Relaxed structures from a DFT study of N on C's site at the C core of the 90° Shockley partial in SiC (F-43m)

They can include metastable forms and reference structures, such as a clean host or a free molecule. Learned potentials proposed many of the starting structures, and made any amorphous part.

The defect in the dipole's cell (C287NSi288, charge +1), relaxed in r2SCAN:
576
Lattice="15.0888 -15.1411 0.0158 16.9147 15.1411 -0.0209 0 0 12.3218" pbc="T T T"
Si 17.459 -12.285 0.012
C 12.055 -10.412 0.011
Si 13.84 -9.775 0.01
C 8.443 -7.882 0.017
C 13.824 -7.881 0.007
Si 15.609 -7.253 0.006
C 15.646 -5.362 0.005
C 20.927 -5.38 0.005
Si 22.698 -4.795 0.02
Si 6.601 -4.694 0.011
Si 17.432 -4.734 0.003
C 22.75 -2.895 0.021
C 27.846 -2.918 0.007
C 6.524 -2.804 0.006
C 17.54 -2.844 0
Si 2.874 -2.196 0.012
Si 14.034 -2.196 0.002
C 2.612 -0.309 0.033
C 14.296 -0.313 0.003
Si 0.81 0.323 0.006
Si 6.05 0.361 0.017
C 16.279 2.212 -0.003
C 27.272 2.163 0.007
Si 18.078 2.844 -0.007
Si 29.053 2.838 -0.005
Si 12.824 2.899 -0.001
C 18.153 4.734 0
C 23.551 4.676 0.029
C 12.867 4.766 0.005
Si 25.352 5.334 0.005
Si 14.629 5.377 0.002
Si 19.948 5.356 0.004
C 9.339 7.243 -0.004
C 14.636 7.256 0.006
C 19.966 7.253 0.002
Si 11.103 7.85 0.019
Si 16.4 7.887 0
Si 21.755 7.888 0.007
C 11.08 9.719 0.048
C 16.362 9.775 -0.004
C 21.731 9.788 -0.003
Si 12.83 10.349 0.005
Si 18.128 10.409 -0.007
C 18.028 12.299 -0.014
Si 14.474 12.905 -0.016
Si 10.914 0.501 0.138
Si 23.538 2.756 0.065
Si 24.508 -2.355 0.167
N 25.015 -0.512 0.594
Si 8.813 0.505 1.166
C 26.583 -0.5 1.302
C 9.41 -2.732 1.449
C 13.053 -12.933 1.548
C 14.739 -10.405 1.549
C 20.031 -10.367 1.53
Si 16.508 -9.77 1.548
C 11.131 -7.885 1.547
C 16.492 -7.884 1.545
C 21.776 -7.881 1.537
Si 12.931 -7.251 1.548
Si 18.262 -7.251 1.544
Si 23.546 -7.296 1.55
C 12.967 -5.351 1.547
C 18.293 -5.368 1.543
C 7.55 -5.298 1.548
Si 20.066 -4.756 1.545
Si 9.368 -4.66 1.508
Si 14.773 -4.728 1.546
C 20.152 -2.869 1.538
C 14.881 -2.835 1.547
Si 11.339 -2.15 1.526
Si 16.696 -2.203 1.539
C 22.203 -0.388 1.474
C 16.94 -0.317 1.525
Si 18.761 0.313 1.496
Si 30.174 0.317 1.513
C 3.26 2.229 1.534
C 13.648 2.221 1.54
C 18.962 2.2 1.527
C 8.448 2.319 1.466
Si 20.792 2.807 1.532
Si 4.983 2.903 1.516
Si 10.2 2.946 1.524
Si 15.424 2.851 1.54
C 15.495 4.738 1.542
C 20.847 4.709 1.542
C 26.245 4.666 1.54
C 10.219 4.796 1.538
Si 6.697 5.401 1.507
Si 11.988 5.38 1.544
Si 17.274 5.369 1.54
C 22.668 7.25 1.549
C 17.29 7.26 1.541
Si 13.748 7.871 1.547
Si 19.07 7.891 1.54
C 13.713 9.751 1.549
C 19.04 9.787 1.536
Si 15.464 10.394 1.537
Si 20.821 10.431 1.535
C 15.369 12.281 1.525
Si 17.11 12.93 1.524
C 16.882 14.822 1.519
Si 14.818 -12.293 1.551
Si 11.135 -9.799 1.553
Si 7.545 -7.229 1.559
C 23.542 -5.443 1.558
Si 25.288 -4.839 1.623
C 3.823 -2.814 1.556
Si 21.922 -2.279 1.558
Si 26.969 -2.343 1.55
Si 5.609 -2.144 1.568
C 5.334 -0.257 1.614
C 11.757 -0.298 1.589
Si 3.48 0.343 1.564
Si 13.501 0.329 1.558
C 24.397 2.079 1.645
Si 26.28 2.737 1.552
Si 22.653 5.328 1.567
C 11.988 7.246 1.556
C 25.254 -2.973 1.707
Si 23.928 0.235 1.869
C 9.092 -0.276 2.893
Si 8.601 -2.103 3.021
C 19.559 -0.336 3.049
C 29.269 -0.335 3.008
Si 21.35 0.268 3.012
Si 27.405 0.281 2.995
Si 7.578 2.946 3.014
C 7.579 4.802 3.042
C 15.714 -12.926 3.09
Si 17.466 -12.286 3.093
C 12.051 -10.42 3.09
C 17.395 -10.402 3.087
Si 13.837 -9.779 3.088
Si 19.15 -9.761 3.081
C 8.443 -7.885 3.096
C 13.824 -7.886 3.086
C 19.132 -7.888 3.082
Si 15.609 -7.255 3.085
Si 20.894 -7.276 3.08
Si 10.238 -7.228 3.084
C 15.647 -5.365 3.084
C 20.904 -5.417 3.084
C 10.257 -5.302 3.071
Si 22.667 -4.851 3.094
Si 12.082 -4.702 3.087
Si 17.432 -4.735 3.083
Si 6.652 -4.637 3.094
C 22.678 -3.022 3.09
C 27.843 -2.898 3.1
C 12.166 -2.804 3.096
C 17.538 -2.847 3.079
C 6.645 -2.669 3.092
Si 2.866 -2.198 3.089
Si 14.025 -2.19 3.09
Si 19.326 -2.224 3.076
C 2.62 -0.307 3.088
C 14.299 -0.306 3.111
Si 0.822 0.324 3.071
Si 10.864 0.347 3.091
Si 16.106 0.325 3.085
C 11.015 2.238 3.059
C 16.286 2.213 3.077
C 21.664 2.153 3.091
C 27.244 2.167 3.067
C 5.822 2.351 3.068
Si 18.086 2.842 3.072
Si 29.039 2.825 3.063
Si 12.789 2.855 3.075
C 12.846 4.737 3.083
C 18.159 4.736 3.077
C 23.55 4.672 3.123
Si 25.354 5.33 3.087
Si 9.342 5.398 3.073
Si 14.618 5.363 3.082
Si 19.955 5.359 3.082
C 14.628 7.246 3.085
C 9.337 7.254 3.082
C 19.977 7.264 3.08
Si 11.105 7.848 3.1
Si 16.396 7.882 3.081
Si 21.771 7.905 3.084
C 11.087 9.708 3.126
C 16.358 9.771 3.077
C 21.762 9.828 3.075
Si 12.827 10.356 3.094
Si 18.124 10.406 3.074
C 18.023 12.296 3.065
Si 14.465 12.916 3.056
Si 6.013 0.5 3.216
Si 23.535 2.751 3.185
Si 24.354 -2.354 3.277
C 23.865 -0.517 3.717
Si 8.106 0.51 4.251
C 22.317 -0.504 4.394
C 8.438 2.32 4.549
C 13.037 -12.937 4.624
Si 14.811 -12.299 4.629
C 14.734 -10.409 4.629
C 20.029 -10.364 4.63
Si 11.151 -9.777 4.631
Si 16.505 -9.774 4.628
C 11.141 -7.872 4.623
C 16.489 -7.887 4.626
C 21.777 -7.881 4.621
Si 18.259 -7.256 4.623
Si 23.545 -7.287 4.638
Si 7.544 -7.231 4.637
Si 12.937 -7.246 4.625
C 12.973 -5.351 4.622
C 18.288 -5.375 4.623
C 23.544 -5.429 4.645
C 7.549 -5.302 4.633
Si 20.06 -4.769 4.623
Si 9.365 -4.662 4.623
Si 14.776 -4.729 4.623
C 20.138 -2.892 4.619
C 3.805 -2.832 4.624
C 14.888 -2.84 4.623
C 9.403 -2.734 4.619
Si 21.906 -2.331 4.611
Si 26.96 -2.273 4.637
Si 16.699 -2.204 4.62
Si 5.574 -2.145 4.629
C 26.734 -0.38 4.558
C 16.946 -0.318 4.618
Si 3.417 0.335 4.647
Si 13.437 0.341 4.647
Si 18.748 0.315 4.599
Si 30.152 0.312 4.576
C 3.252 2.228 4.623
C 13.636 2.223 4.62
C 18.952 2.204 4.614
Si 15.422 2.848 4.616
Si 20.775 2.819 4.618
Si 26.339 2.813 4.642
Si 4.978 2.908 4.62
Si 10.193 2.901 4.598
C 15.493 4.736 4.621
C 20.841 4.718 4.625
C 26.28 4.713 4.623
C 10.215 4.768 4.608
Si 22.648 5.338 4.647
Si 6.698 5.398 4.593
Si 11.982 5.371 4.625
Si 17.274 5.365 4.619
C 11.985 7.24 4.637
C 17.289 7.256 4.62
C 22.666 7.255 4.628
Si 13.746 7.867 4.626
Si 19.069 7.886 4.62
C 13.713 9.744 4.627
C 19.036 9.78 4.614
Si 15.462 10.396 4.616
Si 20.815 10.421 4.614
C 15.365 12.288 4.602
Si 17.109 12.932 4.602
C 16.883 14.824 4.584
Si 25.299 -4.829 4.686
C 25.278 -2.975 4.742
Si 11.296 -2.153 4.651
C 5.161 -0.283 4.682
C 11.576 -0.268 4.694
C 24.558 2.138 4.741
Si 24.992 0.261 4.957
C 7.824 -0.284 5.961
Si 21.516 0.262 6.047
Si 8.319 -2.137 6.093
C 19.641 -0.338 6.099
C 29.358 -0.338 6.13
Si 16.095 0.324 6.15
Si 27.57 0.267 6.09
C 21.692 2.157 6.136
C 5.873 2.256 6.145
Si 7.587 2.933 6.102
C 7.578 4.789 6.128
Si 9.343 5.385 6.147
C 18.027 12.299 6.146
Si 14.471 12.908 6.145
C 15.707 -12.927 6.172
Si 17.458 -12.285 6.173
C 12.054 -10.413 6.172
C 17.394 -10.398 6.169
Si 13.838 -9.776 6.171
Si 19.148 -9.744 6.163
C 8.443 -7.881 6.178
C 13.824 -7.882 6.168
C 19.136 -7.87 6.163
Si 15.609 -7.254 6.167
Si 20.905 -7.257 6.161
Si 10.242 -7.238 6.165
C 15.646 -5.363 6.166
C 20.927 -5.382 6.166
C 10.272 -5.327 6.151
Si 22.698 -4.79 6.183
Si 6.601 -4.694 6.172
Si 12.091 -4.713 6.162
Si 17.432 -4.734 6.163
C 22.753 -2.901 6.184
C 27.844 -2.916 6.17
C 6.524 -2.804 6.167
C 12.196 -2.822 6.161
C 17.54 -2.844 6.16
Si 2.873 -2.196 6.172
Si 14.034 -2.196 6.162
Si 19.336 -2.222 6.151
C 2.611 -0.309 6.194
C 14.297 -0.313 6.163
Si 0.808 0.322 6.167
Si 6.049 0.36 6.178
C 16.28 2.212 6.157
C 27.267 2.159 6.169
C 11.071 2.347 6.153
Si 18.08 2.843 6.153
Si 23.542 2.759 6.225
Si 29.045 2.834 6.157
Si 12.823 2.9 6.16
C 18.154 4.733 6.16
C 23.551 4.681 6.189
C 12.866 4.767 6.166
Si 25.352 5.335 6.166
Si 14.628 5.378 6.163
Si 19.95 5.355 6.164
C 9.339 7.242 6.158
C 14.635 7.257 6.166
C 19.967 7.252 6.162
Si 11.102 7.85 6.181
Si 16.4 7.888 6.16
Si 21.756 7.886 6.167
C 11.08 9.716 6.209
C 16.361 9.776 6.157
C 21.731 9.788 6.157
Si 12.826 10.354 6.167
Si 18.127 10.409 6.154
Si 24.52 -2.326 6.333
Si 10.914 0.501 6.298
C 25.055 -0.502 6.766
Si 8.813 0.505 7.327
C 26.587 -0.493 7.481
C 9.41 -2.732 7.609
C 8.448 2.319 7.627
C 13.051 -12.934 7.71
Si 14.815 -12.294 7.712
C 14.738 -10.406 7.71
C 20.03 -10.368 7.691
Si 11.133 -9.8 7.713
Si 16.507 -9.771 7.709
C 11.131 -7.885 7.708
C 16.491 -7.885 7.706
C 21.775 -7.883 7.698
Si 12.931 -7.252 7.709
Si 18.261 -7.252 7.704
Si 23.545 -7.296 7.71
Si 7.545 -7.229 7.72
C 12.967 -5.351 7.708
C 18.292 -5.369 7.704
C 23.541 -5.446 7.72
C 7.55 -5.297 7.708
Si 20.065 -4.756 7.705
Si 9.368 -4.659 7.669
Si 14.772 -4.729 7.707
C 20.149 -2.87 7.7
C 3.823 -2.814 7.716
C 14.88 -2.836 7.708
Si 21.921 -2.275 7.712
Si 26.964 -2.329 7.716
Si 11.339 -2.15 7.687
Si 16.696 -2.204 7.699
Si 5.609 -2.144 7.729
C 22.174 -0.382 7.651
C 11.758 -0.298 7.75
C 16.939 -0.317 7.685
Si 3.478 0.343 7.725
Si 13.501 0.329 7.718
Si 18.761 0.312 7.656
Si 30.172 0.314 7.676
C 3.259 2.228 7.695
C 13.648 2.221 7.701
C 18.962 2.199 7.687
Si 26.27 2.733 7.714
Si 20.792 2.807 7.692
Si 4.982 2.903 7.677
Si 10.2 2.946 7.685
Si 15.425 2.851 7.7
C 15.495 4.738 7.702
C 20.847 4.709 7.703
C 26.244 4.668 7.701
C 10.219 4.796 7.699
Si 22.653 5.329 7.727
Si 6.696 5.4 7.668
Si 11.988 5.381 7.705
Si 17.274 5.369 7.7
C 11.987 7.246 7.718
C 17.29 7.26 7.701
C 22.668 7.251 7.711
Si 13.747 7.872 7.708
Si 19.071 7.891 7.701
C 13.712 9.751 7.71
C 19.04 9.787 7.696
Si 15.462 10.395 7.698
Si 20.821 10.43 7.696
C 15.368 12.282 7.686
Si 17.108 12.93 7.686
C 16.882 14.822 7.683
Si 25.289 -4.841 7.786
C 5.333 -0.258 7.775
C 24.384 2.106 7.819
C 25.262 -2.995 7.879
Si 23.918 0.237 8.02
C 9.092 -0.276 9.054
Si 27.399 0.269 9.124
C 17.395 -10.402 9.248
Si 13.836 -9.78 9.249
Si 19.15 -9.762 9.242
C 13.824 -7.886 9.247
C 19.131 -7.889 9.243
Si 15.608 -7.256 9.246
Si 20.894 -7.277 9.24
Si 10.237 -7.228 9.245
C 15.646 -5.366 9.245
C 20.903 -5.418 9.245
C 10.257 -5.302 9.232
Si 12.082 -4.702 9.248
Si 17.43 -4.736 9.243
C 22.673 -3.022 9.25
C 17.535 -2.848 9.24
Si 19.322 -2.224 9.236
Si 8.602 -2.103 9.182
C 2.62 -0.307 9.25
C 19.547 -0.335 9.215
C 29.268 -0.335 9.178
Si 0.821 0.323 9.233
Si 16.105 0.324 9.245
Si 21.334 0.27 9.175
C 11.015 2.238 9.22
C 16.286 2.212 9.238
C 27.242 2.164 9.229
C 5.822 2.351 9.229
Si 18.085 2.842 9.233
Si 29.035 2.823 9.223
Si 7.578 2.946 9.175
Si 12.789 2.855 9.236
C 12.846 4.737 9.244
C 18.159 4.735 9.238
C 7.579 4.802 9.203
Si 25.352 5.331 9.247
Si 9.342 5.398 9.234
Si 14.618 5.362 9.242
Si 19.955 5.359 9.242
C 14.628 7.245 9.245
C 9.338 7.253 9.243
C 19.977 7.264 9.24
Si 16.396 7.882 9.241
Si 21.771 7.905 9.246
C 16.359 9.771 9.238
C 21.762 9.828 9.237
Si 18.124 10.406 9.235
C 18.023 12.296 9.226
Si 14.465 12.917 9.218
C 15.714 -12.926 9.251
Si 17.465 -12.286 9.254
C 12.05 -10.421 9.251
C 8.442 -7.884 9.258
Si 22.666 -4.85 9.251
Si 6.652 -4.636 9.255
C 27.845 -2.901 9.265
C 12.166 -2.804 9.257
C 6.645 -2.669 9.253
Si 2.866 -2.198 9.25
Si 14.025 -2.19 9.251
C 14.299 -0.307 9.272
Si 10.865 0.347 9.252
C 21.657 2.156 9.256
Si 23.524 2.757 9.342
C 23.547 4.677 9.292
Si 11.106 7.847 9.264
C 11.089 9.705 9.293
Si 12.827 10.357 9.256
Si 24.35 -2.353 9.423
Si 6.013 0.5 9.376
C 23.831 -0.526 9.902
Si 8.106 0.51 10.412
C 22.299 -0.503 10.562
C 26.717 -0.378 10.722
Si 30.152 0.312 10.733
C 8.438 2.32 10.71
C 16.883 14.824 10.748
C 13.037 -12.938 10.786
Si 14.811 -12.299 10.79
C 14.734 -10.409 10.79
C 20.029 -10.364 10.791
Si 11.152 -9.777 10.791
Si 16.505 -9.774 10.788
C 11.14 -7.873 10.784
C 16.488 -7.887 10.787
C 21.778 -7.88 10.781
Si 18.258 -7.256 10.783
Si 23.546 -7.286 10.798
Si 7.544 -7.231 10.798
Si 12.936 -7.246 10.786
C 12.972 -5.351 10.783
C 18.287 -5.376 10.784
C 23.544 -5.427 10.805
C 7.549 -5.301 10.794
Si 20.057 -4.769 10.782
Si 25.299 -4.829 10.848
Si 9.365 -4.662 10.784
Si 14.775 -4.729 10.784
C 20.133 -2.894 10.78
C 3.806 -2.832 10.785
C 14.887 -2.84 10.784
C 9.403 -2.734 10.78
Si 21.897 -2.33 10.765
Si 26.966 -2.277 10.794
Si 11.296 -2.153 10.812
Si 16.698 -2.204 10.781
Si 5.575 -2.145 10.79
C 5.161 -0.283 10.843
C 16.942 -0.318 10.781
Si 3.418 0.335 10.808
Si 13.437 0.341 10.808
Si 18.741 0.316 10.762
C 3.253 2.229 10.784
C 13.636 2.223 10.781
C 18.949 2.205 10.777
Si 15.422 2.847 10.777
Si 20.771 2.822 10.78
Si 26.348 2.816 10.8
Si 4.978 2.909 10.781
Si 10.194 2.901 10.759
C 15.493 4.735 10.781
C 20.84 4.719 10.788
C 26.278 4.711 10.784
C 10.215 4.768 10.769
Si 22.646 5.341 10.81
Si 6.698 5.399 10.754
Si 11.983 5.37 10.787
Si 17.273 5.365 10.779
C 11.986 7.238 10.799
C 17.289 7.256 10.78
C 22.665 7.257 10.792
Si 13.748 7.865 10.787
Si 19.069 7.887 10.781
C 13.716 9.742 10.788
C 19.036 9.78 10.775
Si 15.463 10.395 10.777
Si 20.815 10.421 10.775
C 15.367 12.287 10.764
Si 17.11 12.931 10.764
C 25.276 -2.958 10.908
C 11.577 -0.268 10.855
C 24.562 2.128 10.914
Si 24.99 0.269 11.063
C 7.824 -0.284 12.122
Si 21.51 0.26 12.203
Si 27.571 0.282 12.234
C 15.708 -12.926 12.333
C 17.395 -10.397 12.329
Si 19.148 -9.743 12.324
C 19.137 -7.869 12.324
Si 20.906 -7.257 12.322
Si 10.242 -7.238 12.326
C 10.272 -5.328 12.312
Si 12.091 -4.714 12.323
C 12.196 -2.823 12.322
Si 19.335 -2.222 12.313
Si 8.319 -2.137 12.254
C 19.639 -0.338 12.263
C 29.349 -0.34 12.293
Si 16.093 0.324 12.312
C 21.691 2.155 12.297
C 5.873 2.256 12.306
C 11.071 2.347 12.314
Si 7.587 2.933 12.263
C 7.578 4.79 12.289
Si 9.343 5.385 12.308
